Q: What does r2SCAN+rVV10 give for the Hg$_\text{Zn}$ defect in ordered Cs$_{2}$Cd$_{0.5}$Zn$_{0.5}$Pb (C2/m, #12) (1-in-4 replacement)?
A: The substitution energy is -0.4 eV.

Q: What does GGA-PBEsol give for the (11$\bar{2}$0) face of Pb$_{3}$SnO$_{6}$ (R$\bar{3}$, #148) (film thickness 5.9 Å)?
A: The surface formation energy is 0.5 J/m2.

Q: What does N12 give for the Hg$_\text{Cd}$ defect in ordered Cd$_{0.2}$Zn$_{0.8}$Se$_{0.2}$Te$_{0.8}$ (Cm, #8) (1-in-5 replacement)?
A: The calculated largest gap near E$_{F}$ is 0.927 eV and the calculated energy separation between the highest filled and lowest empty states is 0.927 eV.

Task: estimate the GGA-PBEsol result for Ti$_{4}$Co$_{3}$Pd (R$\bar{3}$m, #166).
Answer: lowest Γ-point phonon frequency excluding acoustic modes (imaginary reported as negative) 55.07 1/cm

Q: What does r²SCAN give for the Cu$_\text{Zn}$ defect in cubic Zn$_{3}$N$_{2}$ (1-in-24 replacement)?
A: The substitution energy is 1.7 eV.

Q: What does r2SCAN+rVV10 give for the (10-11) surface of Ir4Ni (R-3m) (7.0 Å film)?
A: The electron work function is 5.3 eV.

Task: estimate the r²SCAN result for Ir2TbGe2 (P4/nmm, No. 129).
Answer: net spin moment 1.2 Bohr magnetons per atom

Task: estimate the RS-DDH result for RbPO$_{3}$ (P2$_{1}$/c, #14).
Answer: calculated largest gap near E$_{F}$ 9.432 eV and calculated energy separation between the highest filled and lowest empty states 9.432 eV

Task: estimate the r²SCAN result for the (10-10) surface of V2ZnN (P63/mmc) (5.0 Å film).
Answer: D(E) averaged from about 0.2 eV below to about 0.2 eV above E$_{F}$ 0.804 states/eV per atom

Task: estimate the r²SCAN result for the (001) surface of TiPt4 (Imma) (14.0 Å film).
Answer: mean NN distance 2.671 Å, extent of the slab's atomic coordinates along the surface normal 12.46 Å and shortest interatomic contact 2.645 Å

Task: estimate the HISS result for LiMnF$_{4}$ (P2$_{1}$/c, #14).
Answer: calculated band gap 5.2 eV

Q: What does r2SCAN+rVV10 give for ScBi$_{4}$SbTe$_{9}$ (Cm, #8)?
A: The electron band mass is 0.26 mₑ.